Computed values

Formula	Symmetry	Functional	Lowest optical phonon frequency at Γ (imaginary shown as negative) [cm-1]
Zr3Au5	P4/mmm	PET-OMat-S (machine-learned potential)	31.90
ordered Sn0.6Si0.4	Imma	SevenNet-0 (machine-learned potential)	31.42
Fe2PtNiN	P4/mmm	r2SCAN meta-GGA	141.2
Al2CS	I-42d	SevenNet-l3i5 (machine-learned potential)	188.5